First-principles data

crystal & space group & functional & result \\
\hline
Ca8P5Br & I-4 & r²SCAN & ⟨V$_{Bader}$⟩(Ca) 14.4 Å³; ⟨V$_{Bader}$⟩(P) 37.9 Å³; ⟨V$_{Bader}$⟩(Br) 34.6 Å³ \\
FrLiMoO4 & F-43m & r²SCAN+U & ⟨V$_{Bader}$⟩(Fr) 42.2 Å³; ⟨V$_{Bader}$⟩(Li) 2.9 Å³; ⟨V$_{Bader}$⟩(Mo) 11.5 Å³; ⟨V$_{Bader}$⟩(O) 19.8 Å³ \\
Mn1 O6 Rb1 W1 Y1 & No. 4 & r²SCAN+U & ⟨V$_{Bader}$⟩(Rb) 24.6 Å³; ⟨V$_{Bader}$⟩(Y) 12.0 Å³; ⟨V$_{Bader}$⟩(Mn) 12.4 Å³; ⟨V$_{Bader}$⟩(W) 8.8 Å³; ⟨V$_{Bader}$⟩(O) 14.0 Å³ \\
HfPd8In2 & C2/m & r²SCAN & ⟨V$_{Bader}$⟩(Hf) 12.4 Å³; ⟨V$_{Bader}$⟩(Pd) 16.8 Å³; ⟨V$_{Bader}$⟩(In) 15.3 Å³ \\